Crystal; Case; Method; Remark; Result
substitutional N on the O site near the a-SiO2/a-InGaZnO4 interface, model 2; 1.5 Å into the a-InGaZnO4 from interface 1; hybrid DFT (HSE06); "one site in one model; the glass itself may hold the carrier; this method missed its lab check"; ε(+1/0) − E_VBM, a-InGaZnO4 2.05 eV
an O vacancy with added H near the interface of amorphous Al2O3 on amorphous InGaZnO4; 6.6 Å into the amorphous InGaZnO4 from interface 2; TASK; "one site in one model; one charge is only metastable; the glass itself may hold the carrier; the passivant doesn't stay bonded at the defect; includes a wider rearrangement of the stack; the same calculation in HSE06 missed its lab check"; ε(+3/+2) − E_VBM, a-InGaZnO4 3.02 eV